Computed values

HSE06 run on Al5Co4Si (C2/m) finished: computed band gap = 0.00 eV
TASK run on TaNb2O6 (P42/mnm) finished: computed band gap = 0.00 eV
HSE06 run on AuPtCa4 (P4/mmm), (101) surface plane, thickness t = 12.1 Å finished: computed band gap = 0.00 eV
HSE06+D3 run on FeC6Sn2N6 (P-3), nanosheet, 2 ML (remark: doubtful: the cell isn't fully relaxed) finished: computed band gap = 4.96 eV
HSE06 run on gadolinium monosilicide, slab model of the (010) surface, approximately 8 Å thick, with Zr on the outermost Gd sites finished: computed band gap = 0.00 eV
OFR2 run on BaAuSn (Imm2) finished: computed band gap = 0.00 eV
HSE06 run on Y4PdAg2Ga (R-3m), (10-10) surface, 5.8 Å film finished: computed band gap = 0.00 eV
HSE06 run on GaKSe2 (C2/c), (001) surface plane, thickness t = 5.4 Å finished: computed band gap = 3.45 eV
PBEsol run on TaNb3Co8Al4 (Pm-3m) finished: computed band gap = 0.00 eV
r2SCAN run on Pd3Ag (P63/mmc), (0001) surface, 4.6 Å film finished: computed band gap = 0.00 eV
PBEsol run on ZnNiY2O6 (R-3), (11-20) surface plane, thickness t = 8.1 Å finished: computed band gap = 0.33 eV
BLYP+D3(BJ) run on ordered GaSe0.75S0.25 (Cm) finished: computed band gap = 1.14 eV
vdW-DF run on FeScGe (I4/mmm) finished: computed band gap = 0.00 eV
HSE06 run on CuMgSrF8 (Cm) finished: computed band gap = 1.61 eV
HISS run on FeYF6 (Fm-3m), (001) surface plane, thickness t = 8.2 Å finished: computed band gap = 6.13 eV
rMS-RPBEl run on InCa3N3 (P6_3/m), (0001) surface plane, thickness t = 7.5 Å finished: computed band gap = 1.10 eV
HSE06 run on baryte-type cesium permanganate, (001) surface plane, thickness t = 11.9 Å finished: computed band gap = 3.63 eV
LDA run on Zr4CoPt (P4/mcc), (101) surface, 6.2 Å film finished: computed band gap = 0.00 eV
HSE06 run on Al2Ga2B2As5P (C2) finished: computed band gap = 1.26 eV
PBEsol+DMFT run on SnNiMn (F-43m), (110) surface plane, thickness t = 4.1 Å finished: computed band gap = 0.00 eV
HSEsol run on Cd4Mg2Se3S2Te (Cm) finished: computed band gap = 1.74 eV
PBEsol run on PdCu8 (I4/mmm) finished: computed band gap = 0.00 eV
HSE06 run on Zn4AuHf (P6/mmm) finished: computed band gap = 0.00 eV
PBEsol run on Ta5ZrC6 (Cmmm), (010) surface plane, thickness t = 13.4 Å finished: computed band gap = 0.00 eV
r2SCAN+SOC run on GaMg3 (Pm-3m), (111) surface plane, thickness t = 10.0 Å finished: computed band gap = 0.00 eV
HSE06 run on PdAuSnSb (P3m1), (11-20) surface, 8.4 Å film finished: computed band gap = 0.00 eV
HISS run on CuCd2P2O8 (P-1) finished: computed band gap = 5.04 eV
HSE06 run on Ti2Ge, slab model of the (10-10) surface, approximately 12 Å thick, with Ni on the outermost Ti sites finished: computed band gap = 0.00 eV
PBEsol+D3 run on Zn3Cd3S4Se2 (P1) finished: computed band gap = 0.97 eV
HISS run on silicon monotelluride (R-3m) finished: computed band gap = 0.00 eV; vs experimental value: SiTe (amorphous): optical gap = 1.24 eV (mobility edge to mobility edge transition, pump-probe reflectivity)
r2SCAN+SOC run on CuPd2Hf (Pmmn), (100) surface plane, thickness t = 6.8 Å finished: computed band gap = 0.00 eV
GAM run on Co7Rh3 (Amm2) finished: computed band gap = 0.00 eV